Simulation summary

PBE0 predicts that a F–B defect pair (F<sub>i</sub>–B<sub>Si</sub>) in alpha-quartz SiO<sub>2</sub> in P3<sub>2</sub>21 (remark: B_Si–F_i can rearrange into a lower defect; F_i can rearrange into a lower defect) has a binding energy (positive if they attract) (B_Si(-1) + F_i(0) → B_Si–F_i(-1)) of 0.64 eV.

DFT-HSE06 gives Cl on S's site next to O on S's site in 2H-MoS2 in P63/mmc a transition level above valence band (+1/0) of 0.81 eV and a transition level below conduction band (+1/0) of 0.63 eV.

DFT-r2SCAN predicts that the (100) surface plane of orthorhombic Y<sub>2</sub>Mo<sub>3</sub>O<sub>12</sub> in Pba2 (terminated by O (out of 4 O), with O, half a layer of Y<sub>2</sub>Mo<sub>2</sub>O<sub>2</sub>, 3 O (out of 4 O) and O beneath) has a filled surface states above valence top of 0.53 eV and a tensile surface stress averaged over directions of 0.0 N/m.

DFT-r2SCAN gives the (111) surface plane of cubic PdF<sub>2</sub> in Pa-3 (terminated by 3 F, with F beneath, from the bulk band edges) an ionization energy of 6.77 eV.

DFT-r2SCAN predicts that the (01-12) surface plane of rhombohedral SrCa<sub>2</sub>LaAu<sub>4</sub> in R-3m (terminated by half a layer of Ca, with 2 Au beneath) has an outer atoms move out from slab middle (Ca) of -0.10 Å.

DFT-r2SCAN predicts that a vacancy–vacancy defect pair (V<sub>Zr</sub>–V<sub>O</sub>) in monoclinic ZrO<sub>2</sub> in P2<sub>1</sub>/c has a lowest energy found relative to the nearest pair (charge -2, 3.61 Å apart) of 1.54 eV, a lowest energy found relative to the nearest pair (charge -2, 3.75 Å apart) of 1.88 eV, a lowest energy found relative to the nearest pair (charge -2, 3.96 Å apart) of 1.70 eV, a lowest energy found relative to the nearest pair (charge -2, 4.31 Å apart) of 1.79 eV, a lowest energy found relative to the nearest pair (charge -2, 4.57 Å apart) of 1.64 eV and a lowest energy found relative to the nearest pair (charge -2, 4.91 Å apart) of 1.67 eV.

DFT-r2SCAN predicts that the Cu_Ti–Ti_Cu double antisite in eta-carbide-type Ti<sub>3</sub>Cu<sub>3</sub>O (charge: 0) has an energy to exchange two nearby atoms of 1.42 eV.

r²SCAN+U gives tetragonal Sr<sub>2</sub>Ti<sub>2</sub>O<sub>5</sub> in P4/mmm a nearest neighbours (Ti–O) of 1.95 Å and a nearest neighbours (Sr–O) of 2.64 Å.

CCSD(T) embedded in RPA+ predicts that C migration by the interstitial mechanism in GaAs (zinc-blende, charge 0, unpaired electrons: 2) (remark: The search reached its limit of time before it had tried every likely hop, so a lower path is likelier than usual; If the spin changes on the way, to 0 unpaired electrons, the barrier in r2SCAN could be as low as 0.86 eV; If the spin changes on the way, to 0 unpaired electrons, the barrier in HSE06 could be as low as 0.87 eV; The region's orbitals weren't clearly set apart from the rest in both structures, so the two regions may not be alike) has a migration barrier (in all three dimensions) of 1.12 eV.

DFT-r2SCAN gives a dilute S impurity in kagome FeSn (remark: it replaces Sn; with a chemical potential of 0.0 eV for the replaced atom) a heat of solution from its element of -0.37 eV.

r²SCAN with HSE06 band edges predicts that monoclinic TbHo<sub>3</sub>S<sub>6</sub> in P2<sub>1</sub>/m has a p type limit above valence band of -0.12 eV and a n type limit below conduction band of -0.98 eV.

r²SCAN+rVV10 gives rhombohedral Bi<sub>2</sub>SeS<sub>2</sub> in R-3m an exfoliation energy of 17.1 meV/Å², an exfoliation energy of 49 meV/atom and a layer ionisation energy of 6.63 eV.